- Hf2Zr2Al3 in Cmmm: HSE06 electronic density of states near the Fermi level (within about 0.4 eV) 0.390 states/eV per atom
- wolframite-type InVO4 in P2/c: mBJ calculated maximum gap around the Fermi energy 2.607 eV, calculated HOMO-LUMO gap 2.607 eV
- CoCu2Al2 in I4/mmm: PBEsol magnetic moment per atom 0.29 Bohr magnetons per atom
- Pd2InAl, film, in (110) orientation,, about 9 Å thick: LDA electronic density of states near the Fermi level (within about 0.2 eV) 0.364 states/eV per atom
- MgLaCoAl2 in P4/mmm: LDA electronic density of states near the Fermi level (within about 0.4 eV) 0.423 states/eV per atom
- tavorite-type LiNiSO4F: r2SCAN a 5.114 Å, b-axis lattice constant 5.360 Å, lattice parameter c 7.132 Å
- K2NaTlI4 in P2/m, tellurium substitutional on iodine (Te_{I}) (next to 3 K, 2 Na and 1 Tl), 1 in 16: PBEsol net μ_spin per cell 1 Bohr magnetons, highest spin magnetic moment among all atomic sites 0.340 Bohr magnetons
- BaYIn2 in P4/mmm, neutral Ba vacancy, 32-atom cell, from the pure elements: r2SCAN E_f 1.85 eV